Calculated properties

We ran r2SCAN+D3(BJ) on KAcSeTe [R3m] (remark: doubtful: it includes the strain energy of another functional's geometry) and found that its formation energy from the elements is -1.94 eV atom⁻¹.